Simulation summary

Crystal	Symmetry	Case	Theory	Remark	Result	measured
ordered W₀.₅Mo₀.₅SeTe	P3m1, trigonal	neutral Te monovacancy (next to 3 Mo), 24-atom supercell	rev-vdW-DF2	-	computed E_gap (HOMO-LUMO) 0.000 eV	-
hafnium cobalt nickel silicide HfCoNiSi₂	I-4m2, tetragonal	Pd at the Co position, 1 of 5 replaced	PBEsol	-	electronic DOS in a window of about ±0.4 eV centered on the Fermi energy 0.617 states/eV per atom; electron spin polarization in an energy window around E_F -1.48 %; largest atomic spin magnetic moment 0.334 μ_B	-
FeB-type hafnium monosilicide	Pnma, orthorhombic	neutral Hf monovacancy, 32-atom supercell	PBEsol	-	electronic DOS in a window of about ±0.4 eV centered on the Fermi energy 0.360 states/eV per atom	-
monoclinic silver carbonate	-	neutral native Ag interstitial, 36-atom supercell, elemental reference states	SevenNet-0 (machine-learned potential)	-	defect formation energy 1.49 eV	-
orthorhombic tin selenide	Pnma, orthorhombic	neutral Se monovacancy, Se-rich environment, 32 atoms per supercell	LDA	doubtful: it includes the strain energy of another functional's geometry	defect formation energy 2.39 eV	-
magnesium phosphide (11-20) surface	P-3m1, trigonal	10.3 Å thick film	PBEsol	-	surface formation energy 0.96 J/m^2	-
Ti₆C₅N (010) surface	C2/m, monoclinic	9.0 Å thick film	r2SCAN	-	work function 4.01 eV	-
NiAs-type BiNi	P63/mmc	(10-10) surface, 3.6 Å film	PW91	-	work function 4.54 eV	-
AgPb intermetallic	Pm-3m, cubic	neutral C in an interstitial position, 32-atom supercell	PBE	-	maximum host-atom displacement 0.383 Å	-
In2AlGaP4	Cm	-	PBE0	-	computed electronic band gap 2.61 eV	Al0.25Ga0.25In0.5P (alloy, F-43m): band gap = 2.25 eV (disordered alloy, at direct-indirect crossover composition)
TiNbRu₂ intermetallic	P4/mmm, tetragonal	(110)-oriented surface, 4.3 Å thick film	RPBE	-	electronic DOS in a window of about ±0.2 eV centered on the Fermi energy 0.828 states/eV per atom	-
ordered W₀.₅Mo₀.₅Ge₀.₅Si₁.₅	Cm, monoclinic	-	r2SCAN	-	electronic DOS in a window of about ±0.4 eV centered on the Fermi energy 0.117 states/eV per atom	-
w-aluminum nitride (10-10) surface	-	16.2 Å thick film	PET-MAD-S 1.6 (machine-learned potential)	-	surface formation energy 2.36 J/m^2	-
monoclinic Cr₃Se₄ (001) surface	-	5.7 Å thick film	PBE	-	net spin moment 0.22 Bohr magnetons per atom	-
LaAlO3	Cmcm	-	PBEsol	-	a-axis lattice constant 12.19 Å; cell length b 7.029 Å; c-axis length 10.17 Å	-
tungsten diarsenide (100) surface	C2/m, monoclinic	12.0 Å thick film	PBEsol	doubtful: it includes the strain energy of another functional's geometry	surface formation energy 1.35 J/m^2	-